Simulation summary

When Ga2Cu3Y (P63/mmc, no. 194) is calculated with r2SCAN, the electrons per atom (filled shells, Y 4d) is 2.1, the band centre from the Fermi level (filled shells, Y 4d) is -2.19 eV, the electrons per atom (filled shells, Cu 3d) is 9.7, the band centre from the Fermi level (filled shells, Cu 3d) is -3.37 eV, the electrons per atom (filled shells, Ga 4s) is 1.3 and the band centre from the Fermi level (filled shells, Ga 4s) is -6.78 eV.
We ran r2SCAN on HgBiNaF6 (P3, no. 143) and found that its electrons per atom (filled shells, F 2p) is 5.7 and its band centre from the valence band top (filled shells, F 2p) is -2.52 eV.
When InGa8Al2 (C2/m) is calculated with r2SCAN, the electrons per atom (filled shells, In 5s) is 1.0, the band centre from the Fermi level (filled shells, In 5s) is -5.43 eV, the electrons per atom (filled shells, In 5p) is 1.9, the band centre from the Fermi level (filled shells, In 5p) is -3.54 eV, the electrons per atom (filled shells, Ga 4s) is 1.1 and the band centre from the Fermi level (filled shells, Ga 4s) is -5.88 eV.
We ran r2SCAN on GaBa2Si3 (Fmmm, no. 69) and found that its electrons per atom (filled shells, Ba 5p) is 6.0, its band centre from the Fermi level (filled shells, Ba 5p) is -13.81 eV, its electrons per atom (filled shells, Ga 4s) is 1.1, its band centre from the Fermi level (filled shells, Ga 4s) is -7.60 eV, its electrons per atom (filled shells, Ga 4p) is 2.7 and its band centre from the Fermi level (filled shells, Ga 4p) is -3.37 eV.
When ordered AlSb0.75As0.25 (P-43m, no. 215) is calculated with r²SCAN+rVV10, the electrons per atom (filled shells, Al 3p) is 1.9, the electrons per atom (filled shells, Sb 5s) is 1.4, the band centre from the valence band top (filled shells, Sb 5s) is -9.39 eV, the electrons per atom (filled shells, Sb 5p) is 3.7, the band centre from the valence band top (filled shells, Sb 5p) is -2.48 eV and the electrons per atom (filled shells, As 4s) is 1.5.
When NbCoAs2 (Pnma) is calculated with r2SCAN, the electrons per atom (filled shells, Nb 4d) is 4.4, the band centre from the Fermi level (filled shells, Nb 4d) is -2.84 eV, the electrons per atom (filled shells, Co 3d) is 7.9, the band centre from the Fermi level (filled shells, Co 3d) is -1.92 eV, the electrons per atom (filled shells, As 4s) is 1.6 and the band centre from the Fermi level (filled shells, As 4s) is -11.83 eV.
When β-trilithium phosphate (Pmn21, no. 31) is calculated with r2SCAN, the electrons per atom (filled shells, P 3p) is 1.1, the band centre from the valence band top (filled shells, P 3p) is -4.55 eV, the electrons per atom (filled shells, O 2p) is 5.2 and the band centre from the valence band top (filled shells, O 2p) is -2.19 eV.
When VGaZnO4 (C2/m, no. 12) is calculated with r²SCAN+U, the electrons per atom (filled shells, Zn 3d) is 9.9, the band centre from the valence band top (filled shells, Zn 3d) is -5.73 eV, the electrons per atom (filled shells, Ga 4s) is 0.5, the band centre from the valence band top (filled shells, Ga 4s) is -7.12 eV, the electrons per atom (filled shells, Ga 4p) is 0.7 and the band centre from the valence band top (filled shells, Ga 4p) is -5.38 eV.
When C14H10ClN3Pd (C2/c, no. 15) is calculated with r²SCAN+rVV10, the electrons per atom (filled shells, Pd 4d) is 8.6, the band centre from the valence band top (filled shells, Pd 4d) is -2.25 eV, the electrons per atom (filled shells, C 2p) is 2.7, the band centre from the valence band top (filled shells, C 2p) is -5.48 eV, the electrons per atom (filled shells, N 2p) is 3.4 and the band centre from the valence band top (filled shells, N 2p) is -5.50 eV.
When AgCu4Tb (F-43m, no. 216) is calculated with r2SCAN, the electrons per atom (filled shells, Tb 5d) is 2.6, the band centre from the Fermi level (filled shells, Tb 5d) is -2.70 eV, the electrons per atom (filled shells, Cu 3d) is 9.7, the band centre from the Fermi level (filled shells, Cu 3d) is -3.10 eV, the electrons per atom (filled shells, Ag 4d) is 9.8 and the band centre from the Fermi level (filled shells, Ag 4d) is -5.11 eV.
We ran r2SCAN on GaZn5Hf6 (Immm, no. 71) and found that its electrons per atom (filled shells, Hf 5d) is 3.5, its band centre from the Fermi level (filled shells, Hf 5d) is -2.32 eV, its electrons per atom (filled shells, Zn 3d) is 9.9, its band centre from the Fermi level (filled shells, Zn 3d) is -7.76 eV, its electrons per atom (filled shells, Ga 4s) is 1.1 and its band centre from the Fermi level (filled shells, Ga 4s) is -7.43 eV.
We ran r2SCAN on FeLiP (P4/nmm, no. 129) and found that its electrons per atom (filled shells, Fe 3d) is 6.8, its band centre from the Fermi level (filled shells, Fe 3d) is -2.80 eV, its electrons per atom (filled shells, P 3p) is 4.2 and its band centre from the Fermi level (filled shells, P 3p) is -3.91 eV.
When MnSnP2O8 (P21/m, no. 11) is calculated with r²SCAN+U, the electrons per atom (filled shells, P 3p) is 1.1, the band centre from the valence band top (filled shells, P 3p) is -6.60 eV, the electrons per atom (filled shells, O 2p) is 5.0 and the band centre from the valence band top (filled shells, O 2p) is -4.45 eV.
We ran r2SCAN on Al2Rh2La (I4/mmm, no. 139) and found that its electrons per atom (filled shells, La 5d) is 2.0, its band centre from the Fermi level (filled shells, La 5d) is -2.60 eV, its electrons per atom (filled shells, La 4f) is 0.2, its band centre from the Fermi level (filled shells, La 4f) is -1.82 eV, its electrons per atom (filled shells, Rh 4d) is 8.5 and its band centre from the Fermi level (filled shells, Rh 4d) is -2.58 eV.
When PaLaRb2Te4 (P2/m, no. 10) is calculated with r²SCAN+rVV10, the electrons per atom (filled shells, Rb 4p) is 6.0, the band centre from the Fermi level (filled shells, Rb 4p) is -12.65 eV, the electrons per atom (filled shells, La 5d) is 1.9, the electrons per atom (filled shells, La 4f) is 0.2, the band centre from the Fermi level (filled shells, La 4f) is -2.60 eV and the electrons per atom (filled shells, Pa 6d) is 2.4.
We ran r2SCAN on La3Ir2In3 (P-62m) and found that its electrons per atom (filled shells, In 5s) is 1.2, its band centre from the Fermi level (filled shells, In 5s) is -5.46 eV, its electrons per atom (filled shells, In 5p) is 1.9 and its band centre from the Fermi level (filled shells, In 5p) is -2.26 eV.